DFT results

crystal & space group & functional & remark & result \\
\hline
monoclinic Al11 Ca1 Pt1 & C2/m, no. 12 & r2SCAN & metallic, and in good metals electrons carry most of the heat & B/G ratio 2.42; P-wave velocity V_P 5.91 km s⁻¹; shear sound velocity 3.05 km s⁻¹; mean acoustic wave velocity 3.42 km s⁻¹; Debye temperature (Θ_D) 395 K; minimum phonon thermal conductivity 1.0 W/(m·K) \\
monoclinic Np1 Rb5 S6 & C2/m, no. 12 & r²SCAN+rVV10 & - & mean Bader basin volume V_Bader of Rb 29.1 Å³; mean Bader basin volume V_Bader of Np 16.8 Å³; mean Bader basin volume V_Bader of S 35.8 Å³ \\
BaLa2NiO5 & Immm & r²SCAN+U & - & dE_g/dP -35.8 meV/GPa; theoretical volumetric deformation potential of the energy gap 4.34 eV; theoretical slope of the minimum direct gap vs. ln(V/V_0) 3.82 eV; log-log slope of magnetic moment versus volume 0.04; bulk modulus B 121 GPa \\
C9H9Cl3 & P-1 & r²SCAN+rVV10 & - & m*_DOS (electrons) 3.6 m_e; N_C (300 K) 1.7e+20 cm⁻³; gap to the next-higher conduction band 0.04 eV; effective hole mass 7.4 m_e; valence band DOS mass 9.2 m_e; 300 K effective density of valence-band states N_V 7e+20 cm⁻³ \\
monoclinic Rh1 Te4 V1 & P2/m, no. 10 & r²SCAN+rVV10 & - & d_NN(Rh–Te) 2.65 Å; d_NN(V–Te) 2.71 Å \\
NASICON-type KSn₂(PO₄)₃ & - & r²SCAN shifted to the HSE06 gap & - & ordinary-ray index of refraction at a wavelength of 589 nm 1.64; refractive index n in the crystallographic c direction at λ = 589 nm 1.65 \\
monoclinic P3 S2 Sc6 Se1 & C2/m, no. 12 & r2SCAN & - & d_NN(Sc–P) 2.57 Å; d_NN(Sc–S) 2.68 Å; d_NN(Sc–Se) 2.74 Å \\
SrCaPb2Br8 & P2/m & r²SCAN+rVV10 & - & valence-band separation E_v1 − E_v2 0.00 eV \\
triclinic Cl6 Cs1 Na2 Ti1 & P1, no. 1 & r²SCAN+U+rVV10 & - & net spin moment 0.10 μ_B/atom \\
Y2Pt3GeSi4 & P-4m2 & r2SCAN & - & Bader partial charge averaged over Y sites 1.78 e; Bader partial charge averaged over Pt sites -2.10 e; Bader partial charge averaged over Ge sites -0.34 e; Bader partial charge averaged over Si sites 0.77 e \\
tetragonal Cu1 Sb2 Sr1 & P4/nmm, no. 129 & r²SCAN+rVV10 & - & Bader partial charge averaged over Sr sites 1.38 e; Bader partial charge averaged over Cu sites -0.09 e; Bader partial charge averaged over Sb sites -0.64 e \\
monoclinic I3 Nb1 Te1 & P2/c, no. 13 & r²SCAN+rVV10 & - & formation energy from the elements -0.55 eV atom⁻¹ \\